{"compound": "bare (001) surface of monoclinic HfO2", "system": "C atom (bonded to 3 H and Al, and to Hf of the surface) of intact adsorbed AlMe3, surface concentration Γ = 0.95 nm⁻²", "method": "HSE06 ΔSCF on r2SCAN+rVV10 geometries", "remark": "not checked against measurements; the surface is metastable, as it has a lower form; at best metastable, as a reacted form is lower", "core-level C 1s binding-energy shift (relative to C bonded to 3 H and Al in gaseous AlMe3) [eV]": -0.24}
{"compound": "bare (0001)-oriented β-Si3N4 surface", "system": "C atom (bonded to 2 H, N and C; C-N 1.46 Å, C-C 1.53 Å; one of 3 alike) of intact adsorbed Zr(NEtMe)4, surface concentration Γ = 0.67 nm⁻²", "method": "r2SCAN ΔSCF on r2SCAN+rVV10 geometries", "remark": "not checked against measurements; the surface is metastable, as it has a lower form; partly dissociated, with a bond stretched by over 18%", "core-level C 1s binding-energy shift (relative to C bonded to 2 H, N and C in gaseous Zr(NEtMe)4) [eV]": 0.57, "initial-state part of the C 1s shift (relative to C bonded to 2 H, N and C in gaseous Zr(NEtMe)4) [eV]": 1.56, "final-state (screening) part of the C 1s shift (relative to C bonded to 2 H, N and C in gaseous Zr(NEtMe)4) [eV]": -0.99}
{"compound": "(101) surface of α-cristobalite SiO2 with a single-silanol density of 4.9 nm⁻²", "system": "C atom (bonded to 3 H and C; one of 3 alike) of intact adsorbed Al(OEt)3, surface concentration Γ = 0.61 nm⁻²", "method": "HSE06 ΔSCF on r2SCAN+rVV10 geometries", "remark": "not checked against measurements", "core-level C 1s binding-energy shift (relative to C bonded to 3 H and C in gaseous Al(OEt)3) [eV]": -0.42}
{"compound": "TiN(111), with a full layer of O in the places of the next N, and H on one O in three", "system": "C atom (in C2H6Al; bonded to 3 H and Al; C-Al 1.95 Å) of the adsorbed product of the step O-H* + AlMe3 → O-AlMe2* + CH4, coverage 1.08 per nm²", "method": "r2SCAN ΔSCF on r2SCAN+rVV10 geometries", "remark": "not checked against measurements; an idealized termination; the product may have lower forms; the hole is probably overscreened in this small cell", "core-level C 1s binding-energy shift (relative to C bonded to 3 H and Al in gaseous AlMe3, after adding the adsorbate-free surface's work function) [eV]": -2.60, "final-state (screening) part of the C 1s shift (relative to C bonded to 3 H and Al in gaseous AlMe3, after adding the adsorbate-free surface's work function) [eV]": -1.51}
{"compound": "TaN(100) (cubic, clean, distorted)", "system": "C atom (bonded to 3 H and C; one of 8 alike) of intact adsorbed Ti(OiPr)4, surface concentration Γ = 0.65 nm⁻²", "method": "r2SCAN ΔSCF on r2SCAN+rVV10 geometries", "remark": "not checked against measurements; the thin slab distorts; the surface is metastable, as it has a lower form; the slab is probably too thin, so it may be 0.4 eV off; the hole is probably overscreened in this small cell", "core-level C 1s binding-energy shift (relative to C bonded to 3 H and C in gaseous Ti(OiPr)4, after adding the adsorbate-free surface's work function) [eV]": -1.06, "final-state (screening) part of the C 1s shift (relative to C bonded to 3 H and C in gaseous Ti(OiPr)4, after adding the adsorbate-free surface's work function) [eV]": -1.87}
{"compound": "clean (110) surface of RuAl", "system": "C atom (bonded to H, 2 C and Ru; C-C 1.50 to 1.51 Å, C-Ru 2.14 Å) of intact adsorbed RuCp2, surface concentration Γ = 1.00 nm⁻²", "method": "r2SCAN ΔSCF on r2SCAN+rVV10 geometries", "remark": "not checked against measurements; partly dissociated, with a bond stretched by over 18%; at best metastable, as a reacted form is lower", "core-level C 1s binding-energy shift (relative to C bonded to H, 2 C and Ru in gaseous RuCp2, after adding the adsorbate-free surface's work function) [eV]": -1.49, "initial-state part of the C 1s shift (relative to C bonded to H, 2 C and Ru in gaseous RuCp2, after adding the adsorbate-free surface's work function) [eV]": 1.01, "final-state (screening) part of the C 1s shift (relative to C bonded to H, 2 C and Ru in gaseous RuCp2, after adding the adsorbate-free surface's work function) [eV]": -2.50}
{"compound": "Si(100)-(2×1), with one F on each dimer atom", "system": "C atom (in C2H6N; bonded to 3 H and N; one of 2 alike) of reacted Sn(NMe2)4 (split into C6H18FN3Sn (with F from the slab, with no bond to the surface) and C2H6N (on Si)), coverage 0.85 per nm²", "method": "r2SCAN ΔSCF on r2SCAN+rVV10 geometries", "remark": "not checked against measurements; other products may be lower", "core-level C 1s binding-energy shift (relative to C bonded to 3 H and N in gaseous Sn(NMe2)4) [eV]": 0.17, "initial-state part of the C 1s shift (relative to C bonded to 3 H and N in gaseous Sn(NMe2)4) [eV]": 1.56, "final-state (screening) part of the C 1s shift (relative to C bonded to 3 H and N in gaseous Sn(NMe2)4) [eV]": -1.39}
{"compound": "bare Ru(0001)", "system": "C atom (bonded to H and 2 C, and to Ru of the surface; one of 2 alike) of intact adsorbed HfCp2Me2, coverage 0.99 per nm²", "method": "PBEsol ΔSCF on r2SCAN+rVV10 geometries", "remark": "not checked against measurements; partly dissociated, with a bond stretched by over 18%", "core-level C 1s binding-energy shift (relative to C bonded to H, 2 C and Hf in gaseous HfCp2Me2, after adding the adsorbate-free surface's work function) [eV]": -0.87}
{"compound": "nitrided SiO2 layer on the basal faces of 4H-SiC", "system": "C atom (bonded to 2 H at 1.08 to 1.10 Å and 2 Si at 1.94 to 1.98 Å; bonded to the added H; 0.7 Å into the amorphous SiO2 from the interface at the Si face (0001) of 4H-SiC) at interstitial H (charge 0; spin moment 1 μB; 1.1 Å into the amorphous SiO2 from the interface at the Si face (0001) of 4H-SiC) in a stack", "method": "HSE06 ΔSCF", "remark": "atoms' shifts narrowly missed their lab check; one small model of the interface; the mean of any spin-split line", "core-level C 1s binding-energy shift (relative to the same atom without the defect) [eV]": -0.37}
{"compound": "amorphous Al2O3 with 7.2 OH per nm²", "system": "C atom (bonded to 3 H and C; one of 8 alike) of intact adsorbed Hf(OiPr)4, coverage 0.45 per nm²", "method": "r2SCAN ΔSCF on r2SCAN+rVV10 geometries", "remark": "not checked against measurements; one small patch, and a learned potential made the glass; the surface is metastable, as it has a lower form", "core-level C 1s binding-energy shift (relative to C bonded to 3 H and C in gaseous Hf(OiPr)4) [eV]": -0.73, "initial-state part of the C 1s shift (relative to C bonded to 3 H and C in gaseous Hf(OiPr)4) [eV]": 0.06, "final-state (screening) part of the C 1s shift (relative to C bonded to 3 H and C in gaseous Hf(OiPr)4) [eV]": -0.79}
{"compound": "bare W(110) surface", "system": "C atom (bonded to N and 2 C, and to W of the surface; C-N 1.41 Å, C-C 1.42 to 1.45 Å, C-surface W 2.20 Å) of intact adsorbed benzotriazole, surface concentration Γ = 0.88 nm⁻²", "method": "PBEsol ΔSCF on r2SCAN+rVV10 geometries", "remark": "not checked against measurements", "core-level C 1s binding-energy shift (relative to C bonded to N and 2 C in gaseous benzotriazole, 1.38, 1.40 and 1.41 Å from its heavy neighbours, after adding the adsorbate-free surface's work function) [eV]": -0.80}
{"compound": "clean (10-10) surface of wurtzite ZnO", "system": "C atom (in C2H5; bonded to 2 H and C, and to Zn of the surface) of the adsorbed product of the step ZnEt2 → ZnEt* + Et*, surface concentration Γ = 0.75 nm⁻²", "method": "HSE06 ΔSCF on r2SCAN+rVV10 geometries", "remark": "not checked against measurements; the product may have lower forms", "core-level C 1s binding-energy shift (relative to C bonded to 2 H, C and Zn in gaseous ZnEt2) [eV]": -1.30}
{"compound": "diamond (carbon)", "system": "Be(C)–O(C) pair, charge 0, atom: C with 3 C at 1.51 to 1.52 Å and 1 Be at 1.63 Å, 1.6 Å from the defect", "method": "PBEsol ΔSCF on r2SCAN geometries", "remark": "such values missed their lab check; one k-point can split like atoms by about 0.3 eV", "core-level C 1s binding-energy shift (relative to the perfect crystal) [eV]": -2.46}
{"compound": "clean (10-10) surface of GaN", "system": "C atom (bonded to H and 2 C; C-C 1.38 to 1.43 Å) of intact adsorbed Pt(MeCp)Me3, surface concentration Γ = 1.01 nm⁻²", "method": "HSE06 ΔSCF on r2SCAN+rVV10 geometries", "remark": "not checked against measurements; partly dissociated, with a bond stretched by over 18%; at best metastable, as a reacted form is lower", "core-level C 1s binding-energy shift (relative to C bonded to H, 2 C and Pt in gaseous Pt(MeCp)Me3, 1.41, 1.43 and 2.33 Å from its heavy neighbours) [eV]": -1.07}
{"compound": "clean (10-10) surface of AlN", "system": "C atom (in CH3; bonded to 3 H, and to Al of the surface) of reacted SiMe3(NHSiMe3) (split into C5H16NSi2 (on Al and N) and CH3 (on Al)), surface concentration Γ = 0.59 nm⁻²", "method": "PBEsol ΔSCF on r2SCAN+rVV10 geometries", "remark": "not checked against measurements; other products may be lower", "core-level C 1s binding-energy shift (relative to C bonded to 3 H and Si in gaseous SiMe3(NHSiMe3)) [eV]": -1.65}
{"compound": "hydroxylated m-ZrO2(-111) slab with 4.5 bridge-bonded OH per nm² of surface", "system": "C atom (in C4H13HfN2O; bonded to 3 H and N; one of 4 alike) of the adsorbed product of the step O-Hf(NMe2)3* + H2O → O-Hf(NMe2)2(OH)* + HNMe2 (earlier: Hf(NMe2)4 binds at O-H and loses NMe2 as HNMe2), surface concentration Γ = 0.75 nm⁻²", "method": "r2SCAN ΔSCF on r2SCAN+rVV10 geometries", "remark": "not checked against measurements; the product may have lower forms", "core-level C 1s binding-energy shift (relative to C bonded to 3 H and N in gaseous Hf(NMe2)4, a mean over 8 such atoms) [eV]": -0.85, "initial-state part of the C 1s shift (relative to C bonded to 3 H and N in gaseous Hf(NMe2)4, a mean over 8 such atoms) [eV]": 0.28, "final-state (screening) part of the C 1s shift (relative to C bonded to 3 H and N in gaseous Hf(NMe2)4, a mean over 8 such atoms) [eV]": -1.13}
{"compound": "(111) surface of platinum with 25% of its fcc hollows occupied by oxygen in a 2×2 superstructure", "system": "C atom (in C3H9Si; bonded to 3 H and Si; one of 3 alike) of reacted SiMe3Cl (split into C3H9Si (on O) and Cl (on Pt)), surface concentration Γ = 0.94 nm⁻²", "method": "RPBE ΔSCF on r2SCAN+rVV10 geometries", "remark": "not checked against measurements; other products may be lower", "core-level C 1s binding-energy shift (relative to C bonded to 3 H and Si in gaseous SiMe3Cl, after adding the adsorbate-free surface's work function) [eV]": -1.20}
{"compound": "clean anatase-TiO2(101) slab", "system": "C atom (bonded to 3 H and Al, and to Ti of the surface) of intact adsorbed AlMe3, surface concentration Γ = 0.86 nm⁻²", "method": "PBEsol ΔSCF on r2SCAN+rVV10 geometries", "remark": "not checked against measurements", "core-level C 1s binding-energy shift (relative to C bonded to 3 H and Al in gaseous AlMe3) [eV]": -0.87}
{"compound": "4H-silicon carbide", "system": "Be(Si)–H(i) pair, 4H polytype, charge -1, on the Si site with 4 C at 1.89 to 1.90 Å, atom: C with 1 H at 1.08 Å and 3 Si at 1.86 Å, 1.1 Å from the defect", "method": "PBEsol ΔSCF on r2SCAN geometries", "remark": "such values missed their lab check; it made C-H's shift too negative", "core-level C 1s binding-energy shift (relative to the same site in the perfect crystal) [eV]": -0.29, "core-level C 1s binding-energy shift (relative to the mean over C's sites in the perfect crystal) [eV]": -0.32}
{"compound": "bare Ir(111) surface", "system": "C atom (bonded to 3 H and Al; C-Al 1.98 Å) of intact adsorbed AlHMe2, surface concentration Γ = 0.98 nm⁻²", "method": "r2SCAN ΔSCF on r2SCAN+rVV10 geometries", "remark": "not checked against measurements; at best metastable, as a reacted form is lower", "core-level C 1s binding-energy shift (relative to C bonded to 3 H and Al in gaseous AlHMe2, after adding the adsorbate-free surface's work function) [eV]": -1.09, "initial-state part of the C 1s shift (relative to C bonded to 3 H and Al in gaseous AlHMe2, after adding the adsorbate-free surface's work function) [eV]": 1.93, "final-state (screening) part of the C 1s shift (relative to C bonded to 3 H and Al in gaseous AlHMe2, after adding the adsorbate-free surface's work function) [eV]": -3.02}
{"compound": "Si0.5Ge0.5(100)-(2×1):Cl with one Cl per dimer atom", "system": "C atom (in C8H24HfN4; bonded to 3 H and N; C-N 1.44 Å; one of 6 alike) of reacted Hf(NMe2)4 (turned into C8H24ClHfN4 (with Cl from the slab, on Si)), surface concentration Γ = 0.82 nm⁻²", "method": "PBEsol ΔSCF on r2SCAN+rVV10 geometries", "remark": "not checked against measurements; one random arrangement of the alloy; other products may be lower", "core-level C 1s binding-energy shift (relative to C bonded to 3 H and N in gaseous Hf(NMe2)4, a mean over 8 such atoms) [eV]": -0.22}
{"compound": "bare Mo(110) surface", "system": "C atom (in C10H24N3W; bonded to 3 H and C; one of 6 alike) of reacted W(NtBu)2(NMe2)2 (split into C10H24N3W (on Mo) and C2H6N (on Mo)), surface concentration Γ = 0.65 nm⁻²", "method": "RPBE ΔSCF on r2SCAN+rVV10 geometries", "remark": "not checked against measurements; other products may be lower; the hole is probably overscreened in this small cell; a charge-transfer final state, so the main line may lie higher", "core-level C 1s binding-energy shift (relative to C bonded to 3 H and C in gaseous W(NtBu)2(NMe2)2, after adding the adsorbate-free surface's work function) [eV]": 0.04}
{"compound": "gaseous butanol (BuOH)", "system": "C atom (bonded to 2 H and 2 C; C-C 1.52 Å), isolated molecular species", "method": "all-electron r2SCAN ΔSCF on r2SCAN+rVV10 geometries", "core-level C 1s binding-energy shift (relative to C bonded to 4 H in gaseous CH4) [eV]": -0.46}
{"compound": "bare Cu(111) surface", "system": "C atom (bonded to 3 H and N; one of 4 alike) of intact adsorbed Mo(NtBu)2(NMe2)2, surface concentration Γ = 0.67 nm⁻²", "method": "r2SCAN ΔSCF on r2SCAN+rVV10 geometries", "remark": "not checked against measurements", "core-level C 1s binding-energy shift (relative to C bonded to 3 H and N in gaseous Mo(NtBu)2(NMe2)2, after adding the adsorbate-free surface's work function) [eV]": -0.40, "initial-state part of the C 1s shift (relative to C bonded to 3 H and N in gaseous Mo(NtBu)2(NMe2)2, after adding the adsorbate-free surface's work function) [eV]": 1.72, "final-state (screening) part of the C 1s shift (relative to C bonded to 3 H and N in gaseous Mo(NtBu)2(NMe2)2, after adding the adsorbate-free surface's work function) [eV]": -2.12}
{"compound": "bare In0.5Ga0.5As(110)", "system": "C atom (bonded to 3 H and C; one of 2 alike) of intact adsorbed iPrOH, coverage 0.69 per nm²", "method": "r2SCAN ΔSCF on r2SCAN+rVV10 geometries", "remark": "not checked against measurements; the alloy is an ordered stand-in", "core-level C 1s binding-energy shift (relative to C bonded to 3 H and C in gaseous iPrOH, a mean over 2 such atoms) [eV]": -0.47, "initial-state part of the C 1s shift (relative to C bonded to 3 H and C in gaseous iPrOH, a mean over 2 such atoms) [eV]": 0.93, "final-state (screening) part of the C 1s shift (relative to C bonded to 3 H and C in gaseous iPrOH, a mean over 2 such atoms) [eV]": -1.40}
{"compound": "bare Ni(111)", "system": "C atom (in C5MoO5; bonded to O and Mo; one of 2 alike) of reacted Mo(CO)6 (split into C5MoO5 (on Ni) and CO (on Ni)), coverage 1.20 per nm²", "method": "r2SCAN ΔSCF on r2SCAN+rVV10 geometries", "remark": "not checked against measurements; other products may be lower", "core-level C 1s binding-energy shift (relative to C bonded to O and Mo in gaseous hexacarbonylmolybdenum, after adding the adsorbate-free surface's work function) [eV]": -2.86, "initial-state part of the C 1s shift (relative to C bonded to O and Mo in gaseous hexacarbonylmolybdenum, after adding the adsorbate-free surface's work function) [eV]": -0.21, "final-state (screening) part of the C 1s shift (relative to C bonded to O and Mo in gaseous hexacarbonylmolybdenum, after adding the adsorbate-free surface's work function) [eV]": -2.65}
{"compound": "Y2O3(111) (bixbyite, hydroxylated, bridging OH: 3.1 nm⁻²)", "system": "C atom (in C5H7O2; bonded to O and 2 C; one of 2 alike) of reacted acetylacetone (enol) (split into C5H7O2 (on Y) and H (on O)), surface concentration Γ = 0.52 nm⁻²", "method": "HSE06 ΔSCF on r2SCAN+rVV10 geometries", "remark": "not checked against measurements; other products may be lower; less sure, as electrons probably drifted into a level that the hole pulls down", "core-level C 1s binding-energy shift (relative to C bonded to O and 2 C in gaseous Hacac, C-O 1.25 Å, C-C 1.43 to 1.50 Å) [eV]": -1.61}
{"compound": "zinc-blende ZnS(110) with one H2S per top-layer Zn, one third dissociated to SH + H", "system": "C atom (in C2H6S; bonded to 3 H and C) of reacted EtSH (bonded to the surface, from which H2S came loose), surface concentration Γ = 0.82 nm⁻²", "method": "HSE06 ΔSCF on r2SCAN+rVV10 geometries", "remark": "not checked against measurements; the surface is metastable, as it has a lower form; other products may be lower", "core-level C 1s binding-energy shift (relative to C bonded to 3 H and C in gaseous EtSH) [eV]": -0.81}
{"compound": "bare NiSi (010) substrate (Pnma axes, b < a, c)", "system": "C atom (bonded to H, 2 C and Co, and to Ni of the surface) of intact adsorbed CoCp2, surface concentration Γ = 0.89 nm⁻²", "method": "PBEsol ΔSCF on r2SCAN+rVV10 geometries", "remark": "not checked against measurements; the thin slab distorts; the surface is metastable, as it has a lower form; partly dissociated, with a bond stretched by over 18%; a bond of the surface opens", "core-level C 1s binding-energy shift (relative to C bonded to 4 H in gaseous CH4, after adding the adsorbate-free surface's work function) [eV]": -1.36}
{"compound": "bare Rh(111) surface", "system": "C atom (in a molecule with no bond to the surface; bonded to 3 H and C; one of 4 alike) of intact adsorbed SiH3(NiPr2), surface concentration Γ = 1.01 nm⁻²", "method": "RPBE ΔSCF on r2SCAN+rVV10 geometries", "remark": "not checked against measurements; at best metastable, as a reacted form is lower", "core-level C 1s binding-energy shift (relative to C bonded to 3 H and C in gaseous SiH3(NiPr2), after adding the adsorbate-free surface's work function) [eV]": -1.28}
{"compound": "gaseous tert-butanol (tBuOH)", "system": "C atom (bonded to O and 3 C), isolated molecule", "method": "CCSD(T) with a fixed core hole on r2SCAN+rVV10 geometries", "core-level C 1s binding-energy shift (relative to C bonded to 4 H in gaseous CH4) [eV]": 1.27}
{"compound": "hydroxylated (111)-oriented MgO slab with 13.1 bridged OH groups per nm²", "system": "C atom (in C5H5MgO3; bonded to H, O and 2 C; one of 2 alike) of the adsorbed product of the step O-Mg(C5H5)* + O3 → O-Mg(C5H5O3)* (earlier: MgCp2 binds at O-H and loses Cp as CpH), surface concentration Γ = 1.09 nm⁻²", "method": "PBEsol ΔSCF on r2SCAN+rVV10 geometries", "remark": "not checked against measurements; the product may have lower forms", "core-level C 1s binding-energy shift (relative to C bonded to H, 2 C and Mg in gaseous MgCp2) [eV]": -0.71}